Task: estimate the r²SCAN+rVV10 with HSE06 band edges result for a vacant H site in triclinic C16H17N3O4 (P-1, No. 2) (Wyckoff position 2i (0.19, 0.44, 0.7), chemical potentials set by the decomposition products) (remark: further charges may be stable).
Answer: defect formation energy at the valence band maximum (q = 0) 1.88 eV and defect formation energy at the valence band maximum (q = -1) 3.55 eV

Task: estimate the r²SCAN+rVV10 result for an isolated Hf impurity in B1 praseodymium monoarsenide (remark: it replaces Pr).
Answer: heat of solution ΔH_sol at the solubility limit 0.25 eV and ΔV -20.1 Å³ per solute atom

Q: What does hybrid DFT (HSE06) give for the P self-interstitial in B3 aluminum monophosphide?
A: The full width at half maximum of the emission band at 300 K for hole capture at charge 0 is 0.51 eV.

Task: estimate the DFT (r2SCAN) result for a (001) slab of tetragonal Ag2CdGeS4 (I-42m, No. 121) (top layer half a plane of Ag, then 2 S).
Answer: specific surface energy 0.31 J/m2